{"compound": "AuGaSe₂", "space_group": "C2, no. 5", "system": "in the unit cell of AuInSe₂", "method": "GW (G0W0@HSE06)", "calculated band gap Eg [eV]": 1.3}
{"compound": "Sr₃SnO₄", "space_group": "Amm2, no. 38", "method": "DFT-PBEsol", "remark": "without LO-TO splitting", "highest-frequency Γ mode without LO–TO splitting [1/cm]": 434}
{"compound": "ordered Mg₀.₅Hg₀.₅Se", "space_group": "P3m1, no. 156", "system": "in the unit cell of MgHgS₂", "method": "PET-MAD-S 1.6 (machine-learned potential)", "remark": "without LO-TO splitting", "highest-frequency Γ mode without LO–TO splitting [1/cm]": 349}
{"compound": "Ga₄AlN₄As", "space_group": "I4̄m2, no. 119", "system": "external pressure of 20 GPa", "method": "r²SCAN+SOC", "electronic density of states near the Fermi level (within about 0.2 eV) [states/eV per atom]": 0.060}
{"compound": "Ruddlesden-Popper Ba₂ZrO₄", "space_group": "I4/mmm, no. 139", "method": "B3LYP", "calculated minimum direct energy gap [eV]": 5.165}
{"compound": "B₄PAs₂Sb", "space_group": "Pmm2, no. 25", "method": "DFT-PBEsol", "vL (polycrystal) [km/s]": 7.602, "polycrystalline transverse sound velocity [km/s]": 4.827, "Debye temperature ΘD from the average sound velocity [K]": 654.6}
{"compound": "ScMnRuSi2", "space_group": "I-4m2", "method": "DFT-r2SCAN", "theoretical density [g cm⁻³]": 5.574, "mean NN distance [angstrom]": 2.485, "mean Mn–neighbor distance (4 nearest neighbors) [angstrom]": 2.377, "mean Ru–neighbor distance (4 nearest neighbors) [angstrom]": 2.377}
{"compound": "InPtAl₅", "space_group": "P4/mmm, no. 123", "method": "DFT-r2SCAN", "electronic density of states near the Fermi level (within about 0.2 eV) [states/eV per atom]": 0.370}
{"compound": "CsLaIn₂I₆", "space_group": "R3, no. 146", "system": "under biaxial strain of +1.6% in the (0001) plane", "method": "DFT-HSE06", "calculated minimum direct energy gap [eV]": 3.256}
{"compound": "L12 VPd₃", "method": "DFT-HSE06", "remark": "not the ground state", "electronic density of states near the Fermi level (within about 0.2 eV) [states/eV per atom]": 0.708, "spin polarisation in the vicinity of the Fermi level [%]": 35.16, "maximum site-projected spin moment [Bohr magnetons]": 2.197}
{"compound": "Cd₄SnSe₅", "space_group": "I4/mmm, no. 139", "system": "-2% uniaxial deformation along [110]", "method": "HISS", "calculated band gap Eg [eV]": 0.0}
{"compound": "ordered Sc₀.₅In₀.₅WN₃", "space_group": "Pm, no. 6", "method": "DFT-HSE06", "length of lattice vector a [angstrom]": 5.339, "cell length b [angstrom]": 3.492, "lattice constant c [angstrom]": 7.942, "theoretical density [g cm⁻³]": 7.205, "mean NN distance [angstrom]": 1.907, "lattice angle β of the conventional cell [degrees]": 107.8}
{"compound": "TiRh₂Ga", "space_group": "P4/mmm, no. 123", "method": "DFT-PBEsol", "mean atomic volume [Å^3/atom]": 14}
{"compound": "ordered Hf₀.₅Zr₀.₅S₂", "space_group": "P2/m, no. 10", "system": "under biaxial strain of -2.4% in the (001) plane", "method": "r²SCAN+rVV10", "calculated band gap Eg [eV]": 0.9}
{"compound": "CoCu2In", "space_group": "P4/mmm", "system": "on the lattice of PdCu2In", "method": "DFT-PBEsol", "bare c-axis plasma frequency ωp,c [eV]": 2.598, "product of resistivity and electron mean free path, averaged over directions [10⁻¹⁶ Ω m²]": 13.48, "basal-plane ρλ [10⁻¹⁶ Ω m²]": 11.10, "ρ0λ along c [10⁻¹⁶ Ω m²]": 23.61}
{"compound": "ordered Hf₀.₂₅Zr₀.₇₅S₂", "space_group": "Pm, no. 6", "method": "GW (G0W0@HSE06)", "calculated band gap Eg [eV]": 2.0}
{"compound": "Lu₁₀CuAu", "space_group": "I4/mmm, no. 139", "system": "-1.2% uniaxial deformation along [001]", "method": "DFT-r2SCAN", "length of lattice vector a [angstrom]": 4.843, "lattice constant c [angstrom]": 27.03, "theoretical density [g cm⁻³]": 10.53, "mean NN distance [angstrom]": 3.194, "shortest bond length from Au to its first coordination sphere [angstrom]": 2.968, "d_max from Au to its first coordination shell [angstrom]": 2.968}
{"compound": "NbSe₂Br₂", "space_group": "P1̄, no. 2", "method": "rev-vdW-DF2", "calculated minimum direct energy gap [eV]": 1.038}
{"compound": "ScZrAl4", "space_group": "F-43m", "method": "LAK", "mean atomic volume [Å^3/atom]": 18}
{"compound": "GaAl4PSb4", "space_group": "R3m", "method": "DFT-PBEsol", "formation energy from the elements [eV/atom]": -0.2}
{"compound": "WPdPt", "space_group": "Cmcm, no. 63", "method": "PET-OMat-S (machine-learned potential)", "polycrystalline shear modulus in the Voigt-Reuss-Hill approximation [GPa]": 107.0, "modulus of elasticity (Hill average) [GPa]": 281.1, "Hill-averaged Poisson ratio": 0.314, "vL (polycrystal) [km/s]": 4.740, "polycrystalline transverse sound velocity [km/s]": 2.469, "Debye temperature ΘD from the average sound velocity [K]": 331.3}
{"compound": "AlB2-type niobium diboride", "space_group": "P6/mmm, no. 191", "method": "DFT-PBEsol", "min. optical phonon freq. at Γ (imag. as negative) [1/cm]": 434.9}
{"compound": "SrCaZnBiAs", "space_group": "Cmc21", "method": "HISS", "me* [m_0]": 0.29}
{"compound": "TiNbSiC", "space_group": "P-6m2", "method": "PET-OMat-S (machine-learned potential)", "bulk modulus B0 [GPa]": 181}